Simulation summary

Li₄NiCo₃P₄O₁₆ [Pm]
functional: r2SCAN+U
average net Bader charge per Li atom: 0.91 e
average net Bader charge per Ni atom: 1.42 e
average net Bader charge per Co atom: 1.48 e
average net Bader charge per P atom: 3.86 e
average net Bader charge per O atom: -1.56 e

CrMo₂Ta₃ [Cmmm]
functional: DFT-r2SCAN
average net Bader charge per Ta atom: 0.49 e
average net Bader charge per Mo atom: -0.65 e
average net Bader charge per Cr atom: -0.16 e

CeTl₃I₇ [Cm]
functional: r2SCAN+rVV10
average net Bader charge per Tl atom: 0.62 e
average net Bader charge per Ce atom: 1.87 e
average net Bader charge per I atom: -0.53 e

ScY₂Sb₂ [P4/mbm]
functional: r2SCAN+rVV10
average net Bader charge per Y atom: 1.50 e
average net Bader charge per Sc atom: 0.92 e
average net Bader charge per Sb atom: -1.95 e

UHgCsBr₆ [P3̄1c]
functional: r2SCAN+U
average net Bader charge per Cs atom: 0.90 e
average net Bader charge per Hg atom: 0.06 e
average net Bader charge per U atom: 2.29 e
average net Bader charge per Br atom: -0.54 e

BeZnI₄ [I222]
functional: r2SCAN+rVV10
average net Bader charge per Zn atom: 0.82 e
average net Bader charge per Be atom: 1.62 e
average net Bader charge per I atom: -0.61 e

SnN₂Te₂ [C2/m]
functional: r2SCAN+rVV10
average net Bader charge per Sn atom: 0.91 e
average net Bader charge per N atom: -0.02 e
average net Bader charge per Te atom: -0.44 e

CaSbF₆ [R3̄]
functional: DFT-r2SCAN
average net Bader charge per Ca atom: 1.72 e
average net Bader charge per Sb atom: 2.83 e
average net Bader charge per F atom: -0.76 e

UMgBa₃S₆ [R3̄c]
functional: r2SCAN+rVV10
average net Bader charge per Ba atom: 1.48 e
average net Bader charge per Mg atom: 1.69 e
average net Bader charge per U atom: 2.07 e
average net Bader charge per S atom: -1.37 e

CeHICl [P6₃mc]
functional: r2SCAN+rVV10
average net Bader charge per Ce atom: 1.88 e
average net Bader charge per H atom: -0.60 e
average net Bader charge per I atom: -0.57 e
average net Bader charge per Cl atom: -0.72 e

Ca4Ag3Si [R-3m]
functional: DFT-r2SCAN
average net Bader charge per Ca atom: 1.34 e
average net Bader charge per Ag atom: -1.15 e
average net Bader charge per Si atom: -1.94 e

MoCrO₃ [R3̄]
functional: r2SCAN+U
average net Bader charge per Cr atom: 1.86 e
average net Bader charge per Mo atom: 1.94 e
average net Bader charge per O atom: -1.27 e

Hf2NiPdCu2In2 [P-4m2]
functional: DFT-r2SCAN
average net Bader charge per Hf atom: 1.55 e
average net Bader charge per Ni atom: -0.92 e
average net Bader charge per Pd atom: -1.19 e
average net Bader charge per Cu atom: -0.56 e
average net Bader charge per In atom: 0.06 e

CrMoV₂ [F4̄3m]
functional: DFT-r2SCAN
average net Bader charge per V atom: 0.47 e
average net Bader charge per Mo atom: -0.74 e
average net Bader charge per Cr atom: -0.20 e

SbSe₆IF₆ [P2/c]
functional: r2SCAN+rVV10
average net Bader charge per Sb atom: 3.39 e
average net Bader charge per Se atom: 0.14 e
average net Bader charge per I atom: 0.16 e
average net Bader charge per F atom: -0.73 e

La₄Te₃S [Cmmm]
functional: r2SCAN+rVV10
average net Bader charge per La atom: 1.49 e
average net Bader charge per Te atom: -1.43 e
average net Bader charge per S atom: -1.67 e

NbK₅O₅ [C2/c]
functional: DFT-r2SCAN
average net Bader charge per K atom: 0.82 e
average net Bader charge per Nb atom: 2.70 e
average net Bader charge per O atom: -1.36 e

Al₄Nb₃Ti [Pmn2₁]
functional: DFT-r2SCAN
average net Bader charge per Ti atom: 0.90 e
average net Bader charge per Nb atom: -0.10 e
average net Bader charge per Al atom: -0.15 e

Sn₄Zn₄Sr₃ [Immm]
functional: DFT-r2SCAN
average net Bader charge per Sr atom: 1.40 e
average net Bader charge per Zn atom: -0.20 e
average net Bader charge per Sn atom: -0.85 e

Sc6RuAl [I4/mmm]
functional: DFT-r2SCAN
average net Bader charge per Sc atom: 0.75 e
average net Bader charge per Ru atom: -2.67 e
average net Bader charge per Al atom: -1.63 e

Ba₃SeS₂ [Immm]
functional: r2SCAN+rVV10
average net Bader charge per Ba atom: 1.45 e
average net Bader charge per Se atom: -1.43 e
average net Bader charge per S atom: -1.47 e

PuLi₂O₄ [Pnma]
functional: r2SCAN+U
average net Bader charge per Li atom: 0.90 e
average net Bader charge per Pu atom: 2.71 e
average net Bader charge per O atom: -1.13 e

ZrTiNi [P4/nmm]
functional: DFT-r2SCAN
average net Bader charge per Zr atom: 1.19 e
average net Bader charge per Ti atom: 1.14 e
average net Bader charge per Ni atom: -2.33 e

SrRuAl4 [Pmma]
functional: DFT-r2SCAN
average net Bader charge per Sr atom: 1.31 e
average net Bader charge per Ru atom: -4.72 e
average net Bader charge per Al atom: 0.85 e